Computed values

When a neutral In monovacancy (V_In) (site 3 of 4) in As6BGaIn4 (P1) (36-atom cell, μ_i = μ_i(pure element)) is calculated with PET-OMAD-S (machine-learned potential), the defect formation energy is 2.3 eV.

When a neutral F monovacancy (V_F) (site 2 of 3) in a sheet of AuCoF6 (32-atom cell, μ_i = μ_i(pure element)) is calculated with DFT (r2SCAN), the defect formation energy is 2.2 eV.

We ran DFT-LDA on a neutral Sb-on-In antisite (3-fold site) in InAlNSb (P3m1) (32-atom cell, from the pure elements) (remark: doubtful: it includes the strain energy of another functional's geometry) and found that its defect formation energy is 1.3 eV.

We ran PET-OMat-S (machine-learned potential) on a neutral Sb monovacancy (V_Sb) in AuInSb (F-43m) (48-atom cell, μ_i = μ_i(pure element)) and found that its defect formation energy is -0.2 eV.

When a neutral Ca vacancy in Ca3Mg4 (P63/m) (28-atom cell, Mg-rich) is calculated with DFT-LDA (remark: doubtful: it includes the strain energy of another functional's geometry), the defect formation energy is 0.9 eV.

We ran DFT (r2SCAN) on a neutral N interstitial in Zr3IrRh2Zn3 (P31m) (27-atom cell, from the pure elements) and found that its defect formation energy is -1.3 eV.

We ran PET-MAD-S 1.6 (machine-learned potential) on a neutral Pd-on-Ag antisite (Pd_Ag) in Ag3Pd (P6_3/mmc) (Pd-rich environment, 24 atoms per supercell) and found that its defect formation energy is 0.0 eV.

We ran HSE06+D3(BJ) on a neutral Se-on-S antisite (Se_S) (site 1 of 4) in ordered SnS1.6Se0.4 (P-3m1) (45-atom cell, μ_i = μ_i(pure element)) (remark: doubtful: it includes the strain energy of another functional's geometry) and found that its defect formation energy is 0.2 eV.